DFT results

We ran transition-state theory on rev-vdW-DF2//r2SCAN+rVV10 on the reaction Ru(tmm)(CO)3 → Ru(tmm)(CO)2* + CO* (Ru(tmm)(CO)3 = tricarbonyl(trimethylenemethane)ruthenium) at a full inhibitor layer of diethyl sulfide (bound by Et2S → C2H5S* + C2H5*; 2.2 per nm²) on TiN (100), bare (1.78 nm² slab cell, gas phase at 10 Pa) (remark: not checked against measurements; a higher saddle may lie on the way; an unconfirmed saddle; its electronic state is in doubt; other bonds change too; the product can fall back, so it assumes a further step that takes 1 s; with estimated vibrations) and found that its log10 of the net rate per site in s⁻¹, ignoring competing reactions (150 °C) is -17.6, its log10 of the net rate per site in s⁻¹, ignoring competing reactions (250 °C) is -15.4 and its log10 of the net rate per site in s⁻¹, ignoring competing reactions (350 °C) is -15.0.
When the reaction [C6H5N]H* + Hf(NMe2)4 → [C6H5N]Hf(NMe2)3* + HNMe2 (Hf(NMe2)4 = tetrakis(dimethylamido)hafnium) at a full inhibitor layer of aniline (bound by aniline + OH* → C6H6N* + H2O; 4.6 per nm²), less one molecule per cell, on hydroxylated monoclinic HfO2(-111), with 2.3 terminal OH and 2.3 bridging OH per nm² (1.31 nm² cell, gas at 10 Pa) is calculated with transition-state theory on ωB97M-V//r2SCAN+rVV10 (remark: not checked against measurements; from a constrained structure, not a true saddle; the final products' energy is unknown; with estimated vibrations), the log10 of the net rate per site in s⁻¹, ignoring competing reactions (150 °C) is -46.5, the log10 of the net rate per site in s⁻¹, ignoring competing reactions (250 °C) is -39.3 and the log10 of the net rate per site in s⁻¹, ignoring competing reactions (350 °C) is -34.4.
We ran transition-state theory on rev-vdW-DF2//r2SCAN+rVV10 on the reaction HfCl4 → HfCl3* + Cl* at a full inhibitor layer of pinacolborane (bound by HBpin → BC6H12O2* + ½ H2; 2.7 per nm²) on clean W(110) (1.48 nm² slab cell, gas phase at 10 Pa) (remark: not checked against measurements; from a constrained structure, not a true saddle; the inhibitors move aside, over an unknown barrier; the product can fall back, so it assumes a further step that takes 1 s; the top may be a constrained point on the way into the layer; with estimated vibrations) and found that its log10 of the net rate per site in s⁻¹, ignoring competing reactions (150 °C) is -11.6, its log10 of the net rate per site in s⁻¹, ignoring competing reactions (250 °C) is -12.0 and its log10 of the net rate per site in s⁻¹, ignoring competing reactions (350 °C) is -12.3.
When the reaction MoCl5 → MoCl4* + Cl* at a full inhibitor layer of trimethoxy(propyl)silane (bound by Si(nPr)(OMe)3 → SiC6H15O3* + ½ H2; 1.4 per nm²), less one molecule per cell, on bare Co(0001) (1.47 nm² cell, gas at 10 Pa) is calculated with transition-state theory on r2SCAN+rVV10 (remark: not checked against measurements; an unconfirmed saddle; its electronic state is in doubt; other bonds change too; the product can fall back, so it assumes a further step that takes 1 s; with estimated vibrations), the log10 of the net rate per site in s⁻¹, ignoring competing reactions (250 °C) is 2.8, the log10 of the net rate per site in s⁻¹, ignoring competing reactions (400 °C) is 2.2 and the log10 of the net rate per site in s⁻¹, ignoring competing reactions (550 °C) is 1.8.
When the reaction Hf(MeCp)2Me2 → C14H19Hf* + H* (by C-H scission; Hf(MeCp)2Me2 = dimethylbis(methylcyclopentadienyl)hafnium) on bare Cu(111) (1.48 nm² cell, gas at 10 Pa) is calculated with transition-state theory on r2SCAN+rVV10 (remark: this method missed its lab check on sticking probabilities; assumes that the H is carried off), the log10 of the net rate per site in s⁻¹, ignoring competing reactions (150 °C) is -0.9, the log10 of the net rate per site in s⁻¹, ignoring competing reactions (250 °C) is -0.5, the log10 of the net rate per site in s⁻¹, ignoring competing reactions (350 °C) is -0.5 and the log10 of the net rate per site in s⁻¹, ignoring competing reactions (450 °C) is -0.4.
When the reaction [C6H6N]* + MoCl5 → Cl* + [C6H6N]MoCl4* at a full inhibitor layer of aniline (bound by aniline → C6H6N* + ½ H2; 3.3 per nm²) on clean Ru(10$\bar{1}$0) (0.92 nm² slab cell, gas phase at 10 Pa) is calculated with transition-state theory on rev-vdW-DF2//r2SCAN+rVV10 (remark: not checked against measurements; each molecule is taken to wait as the bound ion; its electronic state is in doubt; r2SCAN+rVV10's magnetism here may be an artefact; the adsorbed precursor is ionized, so this holds only at about one per cell; the product can fall back, so it assumes a further step that takes 1 s; with estimated vibrations), the log10 of the net rate per site in s⁻¹, ignoring competing reactions (250 °C) is -4.6, the log10 of the net rate per site in s⁻¹, ignoring competing reactions (400 °C) is -5.4 and the log10 of the net rate per site in s⁻¹, ignoring competing reactions (550 °C) is -7.1.
We ran transition-state theory on HSE06-D3(BJ)//r2SCAN+rVV10 on the reaction C3H9OSi* + H* → C3H10OSi at a full inhibitor layer of (dimethylamino)trimethylsilane (bound by SiMe3(NMe2) + H* → SiC3H9* + C2H7N; 2.8 per nm²) on OH-terminated wurtzite ZnO(0001) with a bridging hydroxyl density of 5.6 nm⁻² (A = 1.44 nm² per cell) (remark: r2SCAN+rVV10 missed its lab check on layers' densities and losses; the polar slab has an unscreened field; the saddle may be that of another motion) and found that its log10 of the net rate per site in s⁻¹, ignoring competing reactions (150 °C) is -14.6, its log10 of the net rate per site in s⁻¹, ignoring competing reactions (250 °C) is -8.4, its log10 of the net rate per site in s⁻¹, ignoring competing reactions (350 °C) is -4.1 and its log10 of the net rate per site in s⁻¹, ignoring competing reactions (450 °C) is -1.1.
When the reaction MoF6 → MoF4* + F* + F* (in which further bonds part too) on bare WC(0001), W termination (0.88 nm² slab cell, gas phase at 10 Pa) is calculated with transition-state theory on optB88-vdW//r2SCAN+rVV10 (remark: r2SCAN+rVV10 missed its lab check on sticking probabilities; a higher saddle may lie on the way; an upper limit; no saddle was found; other bonds change too), the log10 of the net rate per site in s⁻¹, ignoring competing reactions (150 °C) is 4.2, the log10 of the net rate per site in s⁻¹, ignoring competing reactions (250 °C) is 4.2, the log10 of the net rate per site in s⁻¹, ignoring competing reactions (350 °C) is 4.2 and the log10 of the net rate per site in s⁻¹, ignoring competing reactions (450 °C) is 4.1.
When the reaction N-H* + Mo(PhEt)2 → N-Mo(PhEt)(PhEt·H)* (Mo(PhEt)2 = bis(ethylbenzene)molybdenum) on β-Si$_{3}$N$_{4}$(0001) surface terminated with 6.0 OH nm⁻² and 6.0 NH nm⁻² (1.50 nm² slab cell, gas phase at 10 Pa) is calculated with transition-state theory on HSE06-D3(BJ)//r2SCAN+rVV10 (remark: r2SCAN+rVV10 missed its lab check on sticking probabilities; a lower path may exist; a structure isn't fully relaxed; its electronic state is in doubt; the path runs on past a lower product; the product can fall back, so it assumes a further step that takes 1 s; the slab has a lower form; with estimated vibrations), the log10 of the net rate per site in s⁻¹, ignoring competing reactions (150 °C) is -60.5, the log10 of the net rate per site in s⁻¹, ignoring competing reactions (250 °C) is -51.8, the log10 of the net rate per site in s⁻¹, ignoring competing reactions (350 °C) is -45.9 and the log10 of the net rate per site in s⁻¹, ignoring competing reactions (450 °C) is -41.6.
We ran transition-state theory on optB88-vdW//r2SCAN+rVV10 on the reaction C4H12NSi* + H2 → C4H13NSi + H* at a full inhibitor layer of bis(dimethylamino)dimethylsilane (bound by SiMe2(NMe2)2 + H* → SiC4H12N* + C2H7N; 2.0 per nm²) on amorphous MoO$_{3}$ slab with a surface OH density of 4.1 per nm², modeling the native oxide on molybdenum (1.46 nm² slab cell, gas phase at 10 Pa) (remark: r2SCAN+rVV10 missed its lab check on layers' densities and losses; from a constrained structure, not a true saddle; one patch of a glass that a learned potential made; with estimated vibrations) and found that its log10 of the net rate per site in s⁻¹, ignoring competing reactions (150 °C) is -16.6, its log10 of the net rate per site in s⁻¹, ignoring competing reactions (250 °C) is -12.6, its log10 of the net rate per site in s⁻¹, ignoring competing reactions (350 °C) is -9.9 and its log10 of the net rate per site in s⁻¹, ignoring competing reactions (450 °C) is -7.9.
When the reaction O-H* + Ru(EtCp)(NC4H4) → O-Ru(NC4H4)* + EtCpH (Ru(EtCp)(NC4H4) = (ethylcyclopentadienyl)(pyrrolyl)ruthenium) on a-Al$_{2}$O$_{3}$ (7.2 OH/nm²) (1.11 nm² slab cell, gas phase at 10 Pa) is calculated with transition-state theory on r2SCAN+rVV10 (remark: this method missed its lab check on sticking probabilities; a lower path may exist; an upper limit; one patch of a glass that a learned potential made; the slab has a lower form), the log10 of the net rate per site in s⁻¹, ignoring competing reactions (150 °C) is -20.6, the log10 of the net rate per site in s⁻¹, ignoring competing reactions (250 °C) is -13.5 and the log10 of the net rate per site in s⁻¹, ignoring competing reactions (450 °C) is -8.4.
We ran transition-state theory on ωB97M-V//r2SCAN+rVV10 on the reaction [C4H9O3P]H* + Ru(EtCp)(dmpd) → [C4H9O3P]Ru(EtCp)* + Hdmpd (Ru(EtCp)(dmpd) = (2,4-dimethylpentadienyl)(ethylcyclopentadienyl)ruthenium) at a full inhibitor layer of butylphosphonic acid (bound by BuPO3H2 + OH* → PC4H10O3* + H2O; 3.4 per nm²) on a-SiO$_{2}$ (4.1 OH/nm²) (1.45 nm² slab cell, gas phase at 10 Pa) (remark: not checked against measurements; a higher saddle may lie on the way; an unconfirmed saddle; one patch of a glass that a learned potential made; the separated products may be too high; the slab has a lower form; with estimated vibrations) and found that its log10 of the net rate per site in s⁻¹, ignoring competing reactions (250 °C) is -7.9 and its log10 of the net rate per site in s⁻¹, ignoring competing reactions (350 °C) is -6.7.